crystal & system & theory & remark & contribution of the assigned motion to the band [%] \\
\hline
low-cristobalite SiO2(101) (single-silanol coverage: 4.9 nm⁻²) & band of the Zr-O stretch of OH bonded to Zr (the higher in wavenumber of 2 such; one mode per cell) at the reacting site before the step Zr-O-H* + Hf(NMe2)4 → Zr-O-Hf(NMe2)3* + HNMe2 (earlier: ZrCl4 binds at O-H and loses Cl as HCl, then H2O replaces the grafted group's Cl with OH, releasing HCl (three times)), simulation cell of 1.6 nm² & r2SCAN+rVV10 & less sure, as it couples to atoms that were held & 72 \\